Q: What does PET-MAD-S 1.6 (machine-learned potential) give for B4PBiSb2 in R3m, no. 160?
A: The heat of formation is 0.35 eV per atom.

Q: What does PBEsol give for Cs2NaAlBr6 in Fm-3m, no. 225?
A: The shear modulus (VRH average) is 10.87 GPa, the VRH Young's modulus is 27.44 GPa, the elastic stiffness coefficient c11 is 36.93 GPa, the elastic stiffness coefficient c12 is 10.43 GPa and the elastic stiffness coefficient c44 is 9.52 GPa.

Q: What does HISS give for Ga3B2NAs4 in R3m, no. 160?
A: The V/N is 16.3 Å^3/atom.

Q: What does HSE06 give for BaBiPO6 in P312, no. 149?
A: The calculated bandgap is 2.94 eV.